Crystal, Symmetry, Method, Calculated excess of the optical onset over the energy gap [eV], Photon energy hν at the 10 per micron onset of direct absorption [eV], α_dir(589 nm) [per μm], Ideal solar cell efficiency for a 0.5 μm thick absorber with direct absorption only [%]
KNa3Zr2Se6, C2/m, r²SCAN+rVV10 shifted to the HSE06 gap, 0.26, 2.74, 0.00, 10.4